First-principles data

According to DFT (PBEsol), Pt$_{\mathrm{Ti}}$ in orthorhombic TiSi$_2$ (Fddd, #70) (with a the shortest axis and c the longest) (remark: not checked against measurements) has a ΔE$_f$ relative to the most stable Pt site (Ti-rich limit set by E$_f$ = 0 for a native defect) of 1.34 eV, a ΔE$_f$ relative to the most stable Pt site (Si-rich limit set by E$_f$ = 0 for a native defect) of 0.00 eV and a defect formation energy relative to the lowest-energy Pt site, with chemical potentials halfway between their extremes of 0.00 eV.
At the HSE06 hybrid DFT level, missing O atom with 2 F atoms added, near the boundary of monoclinic HfO$_2$(001) on amorphous SiO$_2$ (0.2 Å into the monoclinic HfO2 from interface 1) (remark: one site in one model; the defect moves or rebonds away from this site; includes a wider rearrangement of the stack; not checked against measurements) shows a binding energy (positive if bound) relative to 2 free F atoms (Fermi level at the VBM of monoclinic HfO2) of 1.91 eV and a binding energy (positive if bound) relative to 2 free F atoms (Fermi level at mid-gap of monoclinic HfO2) of 7.59 eV.
According to r2SCAN meta-GGA, a free-standing (110) slab, 0.41 nm thick, of cubic RuSi (Pm$\bar{3}$m, #221) (2 atomic layers, 300 K, current along [1-10]) (remark: not checked against measurements) has a ballistic Landauer conductance per unit width at μ − E$_F$ = -0.2 eV of 5.71 G₀/nm, a ballistic Landauer conductance per unit width at μ − E$_F$ = -0.1 eV of 5.49 G₀/nm, a ballistic Landauer conductance per unit width at μ − E$_F$ = +0.1 eV of 5.31 G₀/nm and a ballistic Landauer conductance per unit width at μ − E$_F$ = +0.2 eV of 5.27 G₀/nm.
According to ωB97X-D3(BJ), the gas-phase reaction between MoF$_6$ and SiCl$_2$ yielding the insertion product Mo(SiCl$_2$F)F$_5$ has a r(Mo–F) of the reacting bond in the first reactant of 1.82 angstrom, a Mayer bond index for the Mo-F bond that reacts in the first reactant of 0.97 and a Hirshfeld stockholder charge of the first reactant's molybdenum atom of 1.15 e.
At the ωB97M-V//ωB97X-D3(BJ) level, gaseous SiBr3SiBr2 (remark: not checked against measurements) shows an adiabatic ionization energy of 7.29 eV.
According to r2SCAN+rVV10, the reaction O-H* + Hf(NMe2)4 → O-Hf(NMe2)3* + HNMe2 (Hf(NMe2)4 = tetrakis(dimethylamido)hafnium) at a full inhibitor layer of aniline (bound by aniline + OH* → C6H6N* + H2O; 2.3 per nm²) on hydroxylated monoclinic ZrO$_2$ ($\bar{1}$11) surface with a bridging OH density of 4.5 nm⁻² (1.33 nm² cell) (remark: not checked against measurements) has a ΔE, separated reactants → adsorbed products of -1.58 eV and an overall reaction energy, separated reactants to separated products of -1.09 eV.
According to HSE06-D3(BJ)//r2SCAN+rVV10 with a ωB97M-V cluster correction, the reaction Si-H* + SiH3(NSi2H6) → Si-SiH3* + disilazane (ligand exchange on a hydrogen-ended surface) on Si(100)-(2×1), with one H on each dimer atom (1.18 nm² cell) (remark: not checked against measurements) has a forward barrier from the adsorbed state of 1.78 eV, an energy of the activated complex with the isolated reactants taken as zero of 1.18 eV, an E(TS) − E(adsorbed products) of 1.29 eV and an effective barrier with desorption included (largest climb from any state to a later one along the reaction path) of 1.78 eV.
According to HISS, Li on Ga's site in beta-Ga2O3 (C2/m) (on the Ga site with 4 O neighbours at a mean 1.84 Å, net spin 1 μB at charge -1 and 0 μB at charge -2, in a metastable form at charge -2) (remark: such values missed their lab check) has a PL FWHM (0 K, electron capture, initial charge -1) of 0.62 eV.
According to ωB97M-V/SMD//B3LYP-D4, F⁻-induced cleavage of the Ge–O bond in a GeF$_3$-OSiH$_3$ cluster representing the oxide of SiGe in water (3 further explicit waters, etchant at 1 mol/L, associative path) (remark: this method missed its lab check; no saddle was found, so a constrained structure stands in for it) has an electronic energy of the first saddle point (Ge–O bond making with H transfer) relative to the separated-reactant asymptote of -25.9 kJ/mol.
According to r2SCAN meta-GGA, cubic InP (F$\bar{4}$3m, #216) (under a constant hydrostatic pressure of 4 GPa, in tension along [100], other stresses relaxed, stress and strain counted from the hydrostatic state) has a length of the most stretched In–P bond at 12.5% tensile strain of 2.556 angstrom, a length of the most stretched In–P bond at 15% tensile strain of 2.569 angstrom, a length of the most stretched In–P bond at 17.5% tensile strain of 2.583 angstrom, a length of the most stretched In–P bond at 20% tensile strain of 2.599 angstrom, a length of the most stretched In–P bond at 22.5% tensile strain of 2.616 angstrom and a length of the most stretched In–P bond at 25% tensile strain of 2.634 angstrom.
At the RPBE level, tetragonal YRu$_2$Si$_2$ (I4/mmm, #139) (remark: not checked against measurements) shows a (ρ₀λ)_a, constant mean free path of 16.4 ×10⁻¹⁶ Ω m², a ρλ along the c axis at constant λ of 9.91 ×10⁻¹⁶ Ω m² and a direction-averaged ρ₀λ product (constant mean free path approximation) of 13.5 ×10⁻¹⁶ Ω m².
According to rev-vdW-DF2//r2SCAN+rVV10, the reaction YCl3* + PMe3(g) → YCl3(PMe3)* at a top Y atom (originally bonded to 5 O) on clean Y$_2$O$_3$(111) surface of the bixbyite phase (1.94 nm² cell) (remark: not checked against measurements; a state may be metastable) has a reaction energy of the ligand's uptake of -0.87 eV.